First-principles data

We ran DFT (PBEsol) on GdAsO4 (I41/a) and found that its electron effective mass m* is 4.26 m₀.
When LaPb3Se4 (Cmmm, orthorhombic) is calculated with DFT (r2SCAN), the formation energy from the elements is -1.04 eV/atom.